(101) surface of α-cristobalite SiO₂ with 4.9 Q³ silanols/nm², band of the rock of CH3 bonded to N (mixed with the antisymmetric deformation of CH3 bonded to N; the highest in wavenumber of 3 such; 3 modes per cell) at the reacting site after the step Zn-O-H* + Hf(NMe2)4 → Zn-O-Hf(NMe2)3* + HNMe2 (earlier: ZnMe2 binds at O-H and loses Me as CH4, then H2O replaces the grafted group's Me with OH, releasing CH4), cell area 1.6 nm²
functional: r²SCAN+rVV10
remark: such values missed their lab check in r2SCAN+rVV10; the product may have lower forms
harmonic wavenumber (intensity-weighted mean): 1277 cm-1